Simulation summary

Crystal	Space group	System	Functional	Schottky barrier for electrons against GaN(10−10) by r2SCAN with HSE06's edges [eV]	Schottky barrier for holes against GaN(10−10) by r2SCAN with HSE06's edges [eV]
Sc₆Ga₂C	Fm3̄m, #225	partner: GaN(10-10)	r2SCAN with HSE06's edges	1.30	1.90